{"formula": "HoMoB4", "sg": "#55", "xc": "DFT (r2SCAN)", "strongest infrared line [cm-1]": 184, "strongest infrared line's intensity [km/mol]": 194, "total infrared intensity [km/mol]": 1242, "highest polar longitudinal frequency [cm-1]": 845}
{"formula": "CsLaS2", "sg": "#166", "xc": "r2SCAN+rVV10 and r2SCAN", "strongest infrared line [cm-1]": 164, "strongest infrared line's intensity [km/mol]": 1214, "total infrared intensity [km/mol]": 1541, "highest polar longitudinal frequency [cm-1]": 279}
{"formula": "MgGeF4", "sg": "C2", "xc": "r2SCAN+rVV10 and r2SCAN", "strongest infrared line [cm-1]": 435, "strongest infrared line's intensity [km/mol]": 323, "total infrared intensity [km/mol]": 1708, "highest polar longitudinal frequency [cm-1]": 634}
{"formula": "AgZn2AlO4", "sg": "#121", "xc": "DFT (r2SCAN)", "strongest infrared line [cm-1]": 466, "strongest infrared line's intensity [km/mol]": 1295, "total infrared intensity [km/mol]": 4223, "highest polar longitudinal frequency [cm-1]": 795}
{"formula": "BiAl2S4", "sg": "#126", "xc": "DFT (r2SCAN)", "strongest infrared line [cm-1]": 416, "strongest infrared line's intensity [km/mol]": 1151, "total infrared intensity [km/mol]": 3729, "highest polar longitudinal frequency [cm-1]": 528}
{"formula": "K2Co3V2O8(OH)2", "sg": "#12", "xc": "r2SCAN+U and HSE06", "strongest infrared line [cm-1]": 3562, "strongest infrared line's intensity [km/mol]": 2962, "total infrared intensity [km/mol]": 13194, "highest polar longitudinal frequency [cm-1]": 3589}
{"formula": "Nb2Co2InSb", "sg": "#122", "xc": "DFT (r2SCAN)", "strongest infrared line [cm-1]": 260, "strongest infrared line's intensity [km/mol]": 1772, "total infrared intensity [km/mol]": 4803, "highest polar longitudinal frequency [cm-1]": 313}
{"formula": "AgScCr2O8·2H2O", "sg": "#2", "xc": "DFT (r2SCAN)", "strongest infrared line [cm-1]": 3464, "strongest infrared line's intensity [km/mol]": 6327, "total infrared intensity [km/mol]": 20859, "highest polar longitudinal frequency [cm-1]": 3527}